DFT results

Calculations on NbMo2GaB4 (space group Pmmm) with DFT (r2SCAN) yield a B0 of 266 GPa.
With DFT (r2SCAN), we obtain for FeHf (space group Pm-3m) a B0 of 157 GPa.
With DFT (r2SCAN), we obtain for Fe8BeMg3O16 (space group P63mc) a B0 of 178 GPa.
With r2SCAN+U, we obtain for Fe3O4 (space group C2/m) a B0 of 182 GPa. Measurements on Fe3O4 (magnetite, Fd-3m) find a bulk modulus of 183 GPa (static compression).
With DFT (r2SCAN), we obtain for In6Rb2Cs (space group P4/mmm) a B0 of 17 GPa.
With r2SCAN+U+rVV10, we obtain for Fe2OCl4 (space group Cmc21) a B0 of 20 GPa.
With r2SCAN+rVV10, we obtain for GaInSbSe (space group P-3m1) a B0 of 38 GPa.
With DFT (r2SCAN), we obtain for InTlO3 (space group R-3) a B0 of 151 GPa.
Calculations on FeReWB6 (space group Pnma) with DFT (r2SCAN) yield a B0 of 274 GPa.
With DFT (r2SCAN), we obtain for Pd3Mn2V (space group Amm2) a B0 of 138 GPa.
With DFT (r2SCAN), we obtain for Fe8Ni (space group P63/mmc) a B0 of 164 GPa.
Calculations on Be2SiSe4 (space group I-4) with r2SCAN+rVV10 yield a B0 of 62 GPa.